r2SCAN predicts that tetragonal BeRh2Si [P4/mmm] has a mass per unit volume of 8.72 g/cc, a formation energy with respect to competing phases of 87 meV/atom, an atomisation energy per atom of 5.61 eV/atom and a density of states at the Fermi energy of 0.31 per eV per atom.